Calculated properties

an O vacancy with added NH near the interface of amorphous HfO2 on amorphous In2O3, 0.6 Å into the amorphous In2O3 from interface 1 | TASK (remark: one site in one model; a metastable level in HSE06; the glass itself may hold the carrier; the passivant doesn't stay bonded at the defect; includes a wider rearrangement of the stack; the same calculation in HSE06 missed its lab check) | (+4/+3) charge transition level above the a-In<sub>2</sub>O<sub>3</sub> VBM: 0.47 eV | (+3/+2) charge transition level above the a-In<sub>2</sub>O<sub>3</sub> VBM: 0.30 eV